Calculated properties

* MnNiP (space group P-62m), +1.6% biaxial strain in the (0001) plane, other dimensions held: GGA-PBE mean nearest-neighbor separation 2.287 Å, shortest Mn–neighbor distance in the first coordination shell 2.363 Å, maximum first-shell Mn–neighbour separation r_max 2.704 Å
* AsScS₃, two-dimensional crystal: PBE+D3(BJ) mean nearest-neighbor separation 2.388 Å, z_max − z_min of the atomic positions 6.378 Å, cell length a 3.545 Å, cell parameter along the b axis 13.61 Å, average of the 3 shortest interatomic distances from the As site 2.397 Å